DFT results

Q: What does DFT-r2SCAN give for an O atom (neighbours Ga at 1.84 Å (which has 4 O), Ga at 1.86 Å (5 O), In at 2.16 Å (5 O); 2.59 Å from the defect) at interstitial H (charge -1; as H on metal; nearest metals Zn at 1.7 Å, In at 1.9 Å, Zn at 2.7 Å, In at 2.9 Å and Ga at 3.3 Å) in InGaZnO4 with an amorphous structure (remark: not checked against measurements; a learned potential made the glass; usually not the lowest form at this charge; includes a lasting rearrangement of the glass; without the cell's charged background, about 0.2 eV higher per unit of positive charge; with the core hole its sign may differ)?
A: The O 1s binding energy shift in the initial-state approximation, relative to the O mean in the pristine film is 0.33 eV and the initial-state O 1s core-level binding energy shift relative to the same atom in the defect-free structure is -0.28 eV.